Calculated properties

Task: estimate the HSE06 hybrid DFT result for the (11-20) surface of Cd3ZnSTe3 [R3m] (11.0 Å film).
Answer: mean distance to the nearest neighbour 2.631 Å, distance between the film's outermost nuclei 9.646 Å and shortest distance between two atoms 2.465 Å

Q: What does r2SCAN meta-GGA give for the (100) surface of Rh3In [I4/mmm] (7.9 Å film)?
A: The mean distance to the nearest neighbour is 2.680 Å, the distance between the film's outermost nuclei is 6.338 Å and the shortest distance between two atoms is 2.638 Å.

Task: estimate the r2SCAN meta-GGA result for the (100) surface of TiPdNiAu [I-4m2] (7.7 Å film).
Answer: mean distance to the nearest neighbour 2.605 Å, distance between the film's outermost nuclei 6.096 Å and shortest distance between two atoms 2.534 Å

Task: estimate the DFT (PBEsol) result for a (11$\bar{2}$0)-oriented CrV$_{2}$MoN$_{4}$ surface [P3m1, No. 156] (t$_{film}$ = 6.8 Å).
Answer: mean distance to the nearest neighbour 1.956 Å, distance between the film's outermost nuclei 5.413 Å and shortest distance between two atoms 1.856 Å

Task: estimate the HSE06 hybrid DFT result for the (110) face of calcium pyrovanadate (Ca$_{2}$V$_{2}$O$_{7}$) [C2/m, No. 12] (t$_{film}$ = 16.7 Å).
Answer: mean distance to the nearest neighbour 1.799 Å, distance between the film's outermost nuclei 15.77 Å and shortest distance between two atoms 1.660 Å

Task: estimate the r2SCAN meta-GGA result for a (001)-oriented alpha-Sr$_{2}$VO$_{4}$ surface [I4/mmm, No. 139] (t$_{film}$ = 18.9 Å).
Answer: mean distance to the nearest neighbour 2.110 Å, distance between the film's outermost nuclei 16.67 Å and shortest distance between two atoms 1.901 Å

Task: estimate the r2SCAN meta-GGA result for a (010)-oriented MgOsO$_{4}$ surface [Cmmm, No. 65] (t$_{film}$ = 16.2 Å).
Answer: mean distance to the nearest neighbour 1.897 Å, distance between the film's outermost nuclei 15.56 Å and shortest distance between two atoms 1.792 Å

Task: estimate the r2SCAN meta-GGA result for the (110) surface of IrRhNi2Al4 [P4/mmm] (6.2 Å film).
Answer: mean distance to the nearest neighbour 2.484 Å, distance between the film's outermost nuclei 4.404 Å and shortest distance between two atoms 2.397 Å

Q: What does r2SCAN meta-GGA give for a (110)-oriented inverse Heusler Fe$_{2}$CoSi surface (t$_{film}$ = 7.8 Å)?
A: The mean distance to the nearest neighbour is 2.384 Å, the distance between the film's outermost nuclei is 6.191 Å and the shortest distance between two atoms is 2.370 Å.

Q: What does r2SCAN meta-GGA give for a (010)-oriented Sc$_{2}$InN$_{3}$ surface [C2/c, No. 15] (t$_{film}$ = 4.8 Å)?
A: The mean distance to the nearest neighbour is 2.184 Å, the distance between the film's outermost nuclei is 3.243 Å and the shortest distance between two atoms is 2.146 Å.

Q: What does r2SCAN meta-GGA give for a (10$\bar{1}$0)-oriented Hf$_{2}$Zr$_{7}$ surface [P$\bar{6}$2m, No. 189] (t$_{film}$ = 22.4 Å)?
A: The mean distance to the nearest neighbour is 2.998 Å, the distance between the film's outermost nuclei is 20.09 Å and the shortest distance between two atoms is 2.931 Å.

Q: What does r2SCAN meta-GGA give for a (010)-oriented In$_{5}$N$_{2}$P$_{3}$ surface [Cm, No. 8] (t$_{film}$ = 7.8 Å)?
A: The mean distance to the nearest neighbour is 2.239 Å, the distance between the film's outermost nuclei is 6.825 Å and the shortest distance between two atoms is 2.076 Å.